According to ωB97M-V/SMD//B3LYP-D4, the aqueous cleavage of the Ge-O bond of Ge(OH)-OGeOH (a cluster model of GeO) by HCl (3 further explicit waters, etchant at 1 mol/L, its parts already together, an alternative to the lowest path found, associative path) (remark: this method missed its lab check; rough, as a constrained structure stands in for a saddle) has a Gibbs energy barrier at 25 °C (largest rise from the reactants or any minimum reached first) of 23.7 kJ/mol.
According to LC-ωPBE-D3(BJ)/SMD//B3LYP-D4, the aqueous oxidation of the Si-Si bond of SiH(OSiH3)(SiH3)-SiH3 (a cluster model of silicon's native oxide) by ClO⁻ (3 extra explicit H2O, [etchant] = 1 M, multistep oxidation, not the lowest path found) (remark: this method missed its lab check; only the oxidant's O transfer was searched, and its Cl transfer may be much faster) has a Gibbs energy barrier at 25 °C (largest rise from the reactants or any minimum reached first) of 69.7 kJ/mol.
At the ωB97M-V/SMD//B3LYP-D4 level, OH⁻-mediated Si–O bond breaking with N(CH₃)₄⁺ participation in the SiO₂ model compound Si(OSiH₃)₃-OSiH₃ in water (3 additional explicit water molecules, 1 M preassociated etchant, associative pathway) (remark: this method missed its lab check) shows a Gibbs energy barrier at 25 °C (largest rise from the reactants or any minimum reached first) of 49.3 kJ/mol and a log10 of the Eyring rate per bond in s⁻¹ (25 °C, 1 mol/L of preassociated etchant) of 4.2.
According to r2SCAN-D4/SMD//B3LYP-D4, the aqueous cleavage of the Si-O bond of Si(C(CH3)3)(CH3)2-OSiH3 (a cluster model of a silylated oxide or low-k film) by OH⁻ (3 further explicit waters, etchant at 1 mol/L, associative path) (remark: this method missed its lab check) has a Gibbs energy barrier at 25 °C (largest rise from the reactants or any minimum reached first) of 90.5 kJ/mol and a log10 of the Eyring rate per bond in s⁻¹ (25 °C, 1 mol/L of etchant) of -3.1.
According to r2SCAN-D4/SMD//B3LYP-D4, aqueous Si-Cl bond breaking on post-halogen-etch Si (Si(SiH₃)₃-Cl cluster) with HF as the attacking species (2 additional explicit H₂O, etchant at 1 mol L⁻¹, associative reaction path) (remark: this method missed its lab check) has a Gibbs energy barrier at 25 °C (largest rise from the reactants or any minimum reached first) of 59.4 kJ/mol and a log10 of the Eyring rate per bond in s⁻¹ (25 °C, 1 mol/L of etchant) of 2.4.
According to ωB97M-V/SMD//B3LYP-D4, HO₂⁻ oxidation of the Si–H bond in SiH(NH₂)₂-H in water (cluster model of H-rich nitride or polysilazane) (3 extra explicit H2O, [etchant] = 1 M, multistep oxidation, not the lowest path found) (remark: this method missed its lab check; probably too high, as this functional overestimates saddles with a long O-O bond) has a Gibbs energy barrier at 25 °C (largest rise from the reactants or any minimum reached first) of 71.1 kJ/mol.
At the ωB97M-V/C-PCM//B3LYP-D4 level, In–As bond cleavage in In(OH)₂(H₂O)-AsH₂ (a cluster model of InAs) by HF in aqueous solution (explicit solvation by 4 further H2O, 1 mol dm⁻³ etchant, mechanism in which the metal first coordinates the new ligand) (remark: this method missed its lab check; the metal has fewer neighbors than in many solids, so may react far more easily than its film; the metal may hold too few waters; ωB97M-V's barriers on metals are below measured ones) shows a Gibbs energy barrier at 25 °C (largest rise from the reactants or any minimum reached first, even off the path) of 106.8 kJ/mol and a log10 of the Eyring rate per bond in s⁻¹ (25 °C, 1 mol/L of etchant) of -5.9.
At the PBE0-D3(BJ)/SMD//B3LYP-D4 level, the cleavage of the Ge–O bond of the germanium silicate cluster model GeF₃-OSi(OH)₃ by HF₂⁻ in water (associative alternative to the lowest reaction path identified, at 1 M etchant with 3 more explicit waters) (remark: this method missed its lab check; rough, as a constrained structure stands in for a saddle) shows a Gibbs energy barrier at 25 °C (largest rise from the reactants or any minimum reached first) of 37.0 kJ/mol.
At the ωB97M-V/SMD//B3LYP-D4 level, the splitting of the Si–N linkage of Si(OH)F₂-NHSiH₃ (a molecular model of silicon nitride) by a pair of HF molecules in aqueous media (3 additional explicit water molecules, 1 M preassociated etchant, associative pathway) (remark: this method missed its lab check; ωB97M-V's Si-N barriers are far below those from measured etch rates) shows a Gibbs energy barrier at 25 °C (largest rise from the reactants or any minimum reached first) of 39.0 kJ/mol and a log10 of the Eyring rate per bond in s⁻¹ (25 °C, 1 mol/L of preassociated etchant) of 6.0.
At the ωB97M-V/C-PCM//B3LYP-D4 level, the breaking by OH⁻, in water, of the Ge-Ge bond of a corner GeH-Ge on a ten-atom germanium cage capped with H (a (111)-face cluster model of germanium) (3 additional explicit water molecules, 1 M etchant, direct pathway without adduct formation) (remark: this method missed its lab check; ωB97M-V's barriers for Ge and SiGe are far above those from measured etch rates) shows a Gibbs energy barrier at 25 °C (largest rise from the reactants or any minimum reached first) of 112.3 kJ/mol and a log10 of the Eyring rate per bond in s⁻¹ (25 °C, 1 mol/L of etchant) of -6.9.
According to r2SCAN-D4/SMD//B3LYP-D4, the aqueous cleavage of the Al-N bond of Al(NH2)2(NH3)-NHAl(NH2)2(NH3) (a cluster model of AlN) by H2O2 (keeping its O-O bond) (3 further explicit waters, etchant at 1 mol/L, a path on which the metal first binds the new group) (remark: this method missed its lab check; the metal has fewer neighbors than in many solids, so may react far more easily than its film; the metal may hold too few waters; ωB97M-V's barriers on metals are below measured ones; forms with a further bridge, which can be much lower, were left out) has a Gibbs energy barrier at 25 °C (largest rise from the reactants or any minimum reached first, even off the path) of 54.3 kJ/mol and a log10 of the Eyring rate per bond in s⁻¹ (25 °C, 1 mol/L of etchant) of 3.3.
At the LC-ωPBE-D3(BJ)/SMD//B3LYP-D4 level, hydrolysis of the Al–P bond in the AlP cluster model AlCl₂(H₂O)-PH₂ by H2O in aqueous solution (microsolvated by 3 additional waters, hydrolysis in pure water) (remark: this method missed its lab check; the metal has fewer neighbors than in many solids, so may react far more easily than its film; the metal may hold too few waters; ωB97M-V's barriers on metals are below measured ones) shows a Gibbs energy barrier at 25 °C (largest rise from the reactants or any minimum reached first) of 28.5 kJ/mol and a log10 of the Eyring rate per bond in s⁻¹ (25 °C, in pure water) of 7.8.
At the r2SCAN-D4/SMD//B3LYP-D4 level, the aqueous oxidation of the Si-H bond of Si(OH)-H on an edge of a ten-atom cage cut from silicon and capped with H, as on a (100) face (a cluster model of silicon) by H2O2 with F⁻ (3 further explicit H2O molecules, [etchant] 1 M, preassociated, alternative path, multistep oxidation pathway) (remark: this method missed its lab check) shows a Gibbs energy barrier at 25 °C (largest rise from the reactants or any minimum reached first) of 54.5 kJ/mol.
According to LC-ωPBE-D3(BJ)/SMD//B3LYP-D4, Zn-O bond cleavage in Zn(OH)(H₂O)₂-OZn(OH)(H₂O)₂ (a cluster model for In, Ga, Zn or Sn oxides such as IGZO or ITO) by aqueous H₃PO₄ (explicit solvation by 3 further H2O, 1 mol dm⁻³ etchant, mechanism in which the metal first coordinates the new ligand) (remark: this method missed its lab check; the metal has fewer neighbors than in many solids, so may react far more easily than its film; the metal may hold too few waters; ωB97M-V's barriers on metals are below measured ones; forms with a further bridge, which can be much lower, were left out) has a Gibbs energy barrier at 25 °C (largest rise from the reactants or any minimum reached first) of 29.0 kJ/mol and a log10 of the Eyring rate per bond in s⁻¹ (25 °C, 1 mol/L of etchant) of 7.7.
At the ωB97M-V/C-PCM//B3LYP-D4 level, H₃O⁺-assisted cleavage of the Si–O bond by H₃PO₄ in water for the Si(OSiH₃)(OH)₂-OSiH₃ cluster model of SiO₂ (3 additional explicit water molecules, 1 M preassociated etchant, associative pathway) (remark: this method missed its lab check) shows a Gibbs energy barrier at 25 °C (largest rise from the reactants or any minimum reached first) of 80.5 kJ/mol and a log10 of the Eyring rate per bond in s⁻¹ (25 °C, 1 mol/L of preassociated etchant) of -1.3.
At the ωB97M-V/C-PCM//B3LYP-D4 level, hydrolysis of the Ga–N bond in the GaN cluster model GaCl₂(H₂O)-NHGa(OH)₂(H₂O) by H2O in aqueous solution (microsolvated by 3 additional waters, hydrolysis in pure water) (remark: this method missed its lab check; the metal has fewer neighbors than in many solids, so may react far more easily than its film; the metal may hold too few waters; ωB97M-V's barriers on metals are below measured ones; forms with a further bridge, which can be much lower, were left out) shows a Gibbs energy barrier at 25 °C (largest rise from the reactants or any minimum reached first) of 32.7 kJ/mol and a log10 of the Eyring rate per bond in s⁻¹ (25 °C, in pure water) of 7.1.
According to ωB97M-V/SMD//B3LYP-D4, the attack of the HO₂⁻ anion on the Si-N bond of the silicon nitride model cluster Si(NH₂)(OH)₂-NHSiH₃ in aqueous solution, cleaving it with the O-O bond of the anion preserved (associative alternative to the lowest reaction path identified, at 1 M etchant with 3 more explicit waters) (remark: this method missed its lab check; ωB97M-V's Si-N barriers are far below those from measured etch rates) has a Gibbs energy barrier at 25 °C (largest rise from the reactants or any minimum reached first) of 48.8 kJ/mol.
According to LC-ωPBE-D3(BJ)/SMD//B3LYP-D4, Si–O bond cleavage in SiF₃-OSi(OH)₃ (a cluster model of SiO₂) by HF in aqueous solution (4 additional explicit H₂O, etchant at 1 mol L⁻¹, associative reaction path) (remark: this method missed its lab check) has a Gibbs energy barrier at 25 °C (largest rise from the reactants or any minimum reached first) of 28.0 kJ/mol and a log10 of the Eyring rate per bond in s⁻¹ (25 °C, 1 mol/L of etchant) of 7.9.
At the LC-ωPBE-D3(BJ)/SMD//B3LYP-D4 level, H₂O₂-mediated oxidation of the Si-Si bond of SiF₃-SiF₃ (cluster model for Si) in water (stepwise oxidative pathway, 1 M etchant, 3 added explicit waters) (remark: this method missed its lab check) shows a Gibbs energy barrier at 25 °C (largest rise from the reactants or any minimum reached first) of 52.2 kJ/mol and a log10 of the Eyring rate per bond in s⁻¹ (25 °C, 1 mol/L of etchant) of 3.6.
At the r2SCAN-D4/SMD//B3LYP-D4 level, cleavage of the Si–O bond in Si(CH₃)(OH)₂-OSiH₃, a molecular model of low-k organosilicate glass, by aqueous HF (6 additional explicit H₂O, etchant at 1 mol L⁻¹, associative reaction path) (remark: this method missed its lab check) shows a Gibbs energy barrier at 25 °C (largest rise from the reactants or any minimum reached first) of 54.6 kJ/mol and a log10 of the Eyring rate per bond in s⁻¹ (25 °C, 1 mol/L of etchant) of 3.2.
According to LC-ωPBE-D3(BJ)/SMD//B3LYP-D4, Ga–N bond cleavage in Ga(OH)F(H₂O)-NHGa(OH)₂(H₂O) (a cluster model of GaN) by HCl in aqueous solution (microsolvated by 3 additional H2O, c(preassociated etchant) = 1 mol/L, entering ligand first adds to the metal center) (remark: this method missed its lab check; the metal has fewer neighbors than in many solids, so may react far more easily than its film; the metal may hold too few waters; ωB97M-V's barriers on metals are below measured ones; forms with a further bridge, which can be much lower, were left out) has a Gibbs energy barrier at 25 °C (largest rise from the reactants or any minimum reached first) of 62.0 kJ/mol and a log10 of the Eyring rate per bond in s⁻¹ (25 °C, 1 mol/L of preassociated etchant) of 1.9.
At the LC-ωPBE-D3(BJ)/SMD//B3LYP-D4 level, the aqueous cleavage of the Si-N bond of Si(NH2)F2-NHSiH3 (a cluster model of silicon nitride) by HO2⁻ (keeping its O-O bond) (3 further explicit waters, etchant at 1 mol/L, associative path) (remark: this method missed its lab check; ωB97M-V's Si-N barriers are far below those from measured etch rates) shows a Gibbs energy barrier at 25 °C (largest rise from the reactants or any minimum reached first) of 37.6 kJ/mol and a log10 of the Eyring rate per bond in s⁻¹ (25 °C, 1 mol/L of etchant) of 6.2.
At the LC-ωPBE-D3(BJ)/SMD//B3LYP-D4 level, the aqueous cleavage of the Si-Br bond of Si(SiH3)3-Br (a cluster model of silicon after a halogen's etch) by H3PO4 (3 further explicit waters, etchant at 1 mol/L, associative path) (remark: this method missed its lab check) shows a Gibbs energy barrier at 25 °C (largest rise from the reactants or any minimum reached first) of 29.0 kJ/mol and a log10 of the Eyring rate per bond in s⁻¹ (25 °C, 1 mol/L of etchant) of 7.7.
At the PBE0-D3(BJ)/SMD//B3LYP-D4 level, hydrolysis of the In–As bond in the InAs cluster model In(OH)₂(H₂O)-AsH₂ by H2O in aqueous solution (microsolvated by 2 additional waters, hydrolysis in pure water) (remark: this method missed its lab check; the metal has fewer neighbors than in many solids, so may react far more easily than its film; the metal may hold too few waters; ωB97M-V's barriers on metals are below measured ones) shows a Gibbs energy barrier at 25 °C (largest rise from the reactants or any minimum reached first) of 96.7 kJ/mol and a log10 of the Eyring rate per bond in s⁻¹ (25 °C, in pure water) of -4.2.
At the ωB97M-V/C-PCM//B3LYP-D4 level, HF-induced Sn–O bond scission in SnF₃-OSi(OH)₃ (a cluster representing tin silicate) in water (explicit solvation by 3 further H2O, 1 mol dm⁻³ etchant, mechanism in which the metal first coordinates the new ligand) (remark: this method missed its lab check; the metal has fewer neighbors than in many solids, so may react far more easily than its film; the metal may hold too few waters; ωB97M-V's barriers on metals are below measured ones; forms with a further bridge, which can be much lower, were left out) shows a Gibbs energy barrier at 25 °C (largest rise from the reactants or any minimum reached first) of 45.5 kJ/mol and a log10 of the Eyring rate per bond in s⁻¹ (25 °C, 1 mol/L of etchant) of 4.8.
According to ωB97M-V/SMD//B3LYP-D4, Si-N bond scission by aqueous HF in SiF₃-NHSiF₃ (a model cluster for Si3N4) (3 additional explicit H₂O, etchant at 1 mol L⁻¹, associative reaction path) (remark: this method missed its lab check; ωB97M-V's Si-N barriers are far below those from measured etch rates) has a Gibbs energy barrier at 25 °C (largest rise from the reactants or any minimum reached first) of 29.3 kJ/mol and a log10 of the Eyring rate per bond in s⁻¹ (25 °C, 1 mol/L of etchant) of 7.7.
At the DLPNO-CCSD(T)/CBS//B3LYP-D4 plus ωB97M-V/SMD solvation level, the Zr-N bond-breaking reaction in wet etching of an oxidized zirconium nitride surface (modeled as the cluster ZrF₃-NH₂) by aqueous OH⁻ (with 3 extra water molecules treated explicitly, 1 mol L⁻¹ etchant, via hydrolysis) (remark: this method missed its lab check; the metal has fewer neighbors than in many solids, so may react far more easily than its film; the metal may hold too few waters; ωB97M-V's barriers on metals are below measured ones) shows a Gibbs energy barrier at 25 °C (largest rise from the reactants or any minimum reached first) of 51.2 kJ/mol and a log10 of the Eyring rate per bond in s⁻¹ (25 °C, 1 mol/L of etchant) of 3.8.
At the r2SCAN-D4/SMD//B3LYP-D4 level, the aqueous oxidation of the Si-P bond of SiH2(OH)-PH2 (a cluster model of phosphorus-doped silicon) by H2O2 with HCl (3 additional explicit water molecules, 1 M preassociated etchant, stepwise oxidation) (remark: this method missed its lab check) shows a Gibbs energy barrier at 25 °C (largest rise from the reactants or any minimum reached first) of 56.6 kJ/mol and a log10 of the Eyring rate per bond in s⁻¹ (25 °C, 1 mol/L of preassociated etchant) of 2.9.
According to ωB97M-V/SMD//B3LYP-D4, NH₃-promoted Si–N hydrolysis of the silicon nitride model cluster Si(NH₂)(OH)₂-NHSiH₃ in water (associative alternative to the lowest reaction path identified, at 1 M etchant with 3 more explicit waters) (remark: this method missed its lab check; ωB97M-V's Si-N barriers are far below those from measured etch rates) has a Gibbs energy barrier at 25 °C (largest rise from the reactants or any minimum reached first) of 52.9 kJ/mol.
At the PBE0-D3(BJ)/SMD//B3LYP-D4 level, F⁻-induced Si–O bond scission in Si(CH₃)(OH)₂–OSiH₃ (low-k SiCOH cluster model) in aqueous solution (no further explicit waters, etchant at 1 mol/L, associative path) (remark: this method missed its lab check; with so few waters the barrier may be far off) shows a Gibbs energy barrier at 25 °C (largest rise from the reactants or any minimum reached first) of 39.3 kJ/mol and a log10 of the Eyring rate per bond in s⁻¹ (25 °C, 1 mol/L of etchant) of 5.9.
According to PBE0-D3(BJ)/SMD//B3LYP-D4, the aqueous cleavage of the Ge-O bond of Ge(GeH3)3-OGeH3 (a cluster model of germanium's native oxide) by HF with H3O⁺ (3 additional explicit water molecules, 1 M preassociated etchant, associative pathway) (remark: this method missed its lab check) has a Gibbs energy barrier at 25 °C (largest rise from the reactants or any minimum reached first) of 21.9 kJ/mol and a log10 of the Eyring rate per bond in s⁻¹ (25 °C, 1 mol/L of preassociated etchant) of 9.0.
According to PBE0-D3(BJ)/SMD//B3LYP-D4, the aqueous oxidation of the Si-Si bond of SiH2F-SiH3 (a cluster model of silicon) by H2O2 with HCl (3 further explicit waters, etchant at 1 mol/L, its parts already together, one-step oxidation) (remark: this method missed its lab check) has a Gibbs energy barrier at 25 °C (largest rise from the reactants or any minimum reached first) of 84.6 kJ/mol and a log10 of the Eyring rate per bond in s⁻¹ (25 °C, 1 mol/L of preassociated etchant) of -2.0.